compound; case; theory; remark; ⁷³Ge quadrupolar coupling constant [MHz]; Voronoi spin population of the atom [electrons]
rutile GeO2; Tc incorporated on the Ge sublattice (TcGe), charge +1, spin 1, about C2h symmetry, nucleus: Ge with 6 O at 1.85 to 1.91 Å, 3.48 Å from the atom with the most spin, mean of 4 alike; PBEsol on HSE06 geometries; the ground state is unsure; 13.9; 0.004